| crystal | space group | system | theory | elastic strain energy [meV per atom] | shearing stress [GPa] |
|---|---|---|---|---|---|
| FeAsS | P2$_{1}$/c | +6.75% shear strain between [100] and [010] | PET-MAD-S 1.6 (machine-learned potential) | 24.28 | 8.066 |